Simulation summary

With PBEsol on HSE06 geometries, we obtain for Cr$_{Mg}$ in rock-salt magnesium oxide (charge +1, spin 3/2, about Oh symmetry, nucleus: Mg with 6 O at 2.08 to 2.12 Å, 2.99 Å from the atom with the most spin, mean of 12 alike) (remark: the isotropic part lacks core polarization) a ²⁵Mg isotropic hyperfine coupling constant of -0.54 MHz and an axial component b of the ²⁵Mg hyperfine tensor (A$_{∥}$ = A$_{iso}$ + 2b) of -0.18 MHz.
With PBEsol on HSE06 geometries, we obtain for the V$_{P}$–Mg$_{In}$ center in cubic indium phosphide (F$\bar{4}$3m) (charge +1, spin 1/2, about C3v symmetry, nucleus: Mg with 3 P at 2.46 Å, part of the defect, 4.65 Å from the atom with the most spin) (remark: this charge is never the stable one; the isotropic part lacks core polarization) a ²⁵Mg isotropic hyperfine coupling constant of -0.52 MHz and an axial component b of the ²⁵Mg hyperfine tensor (A$_{∥}$ = A$_{iso}$ + 2b) of -0.30 MHz.
With r2SCAN on HSE06 geometries, we obtain for the P$_{C}$–Mg$_{Si}$ center in 4H-silicon carbide (P6$_{3}$mc) (4H polytype, charge +1, spin 1, on the quasi-cubic site of C and the quasi-cubic site of Si, about Cs symmetry, nucleus: Mg with 4 C at 2.02 to 2.44 Å and 1 P at 2.36 Å, part of the defect, 2.11 Å from the atom with the most spin) (remark: the isotropic part lacks core polarization) a ²⁵Mg isotropic hyperfine coupling constant of -2.05 MHz and an axial component b of the ²⁵Mg hyperfine tensor (A$_{∥}$ = A$_{iso}$ + 2b) of -1.37 MHz.
Calculations on the Mg$_{Al}$–Hf$_{Al}$ center in θ-alumina (C2/m) (charge +1, spin 1/2, on the Al site with 6 O at a mean 1.93 Å and the Al site with 6 O at a mean 1.93 Å, about C1 symmetry, nucleus: Mg with 6 O at 1.97 to 2.09 Å, part of the defect, 2.08 Å from the atom with the most spin) with HSE06 (remark: HSE06, which gave the structure, may spread the hole too far; the isotropic part lacks core polarization) yield a ²⁵Mg isotropic hyperfine coupling constant of 1.97 MHz and an axial component b of the ²⁵Mg hyperfine tensor (A$_{∥}$ = A$_{iso}$ + 2b) of -0.26 MHz.
With DD-PBE0 on HSE06 geometries, we obtain for Mg on Hf's site next to N on O's site in monoclinic HfO2 (P21/c) (charge 0, spin 1/2, on the O site with 3 Hf at a mean 2.08 Å, about C1 symmetry, nucleus: Mg with 6 O at 2.01 to 2.29 Å and 1 N at 2.37 Å, part of the defect, 2.37 Å from the atom with the most spin) (remark: the isotropic part lacks core polarization) a ²⁵Mg isotropic hyperfine coupling constant of 2.96 MHz and an axial component b of the ²⁵Mg hyperfine tensor (A$_{∥}$ = A$_{iso}$ + 2b) of -0.31 MHz.